Compound, Symmetry, Method, Result
BaAl2SnO6, P4/mmm, DFT-PBEsol, E_f -2.37 eV per atom
CoSnSb2, R3m, PET-OMat-S (machine-learned potential), C44 1.94 GPa; polycrystalline Poisson's ratio ν (Hill average) 0.444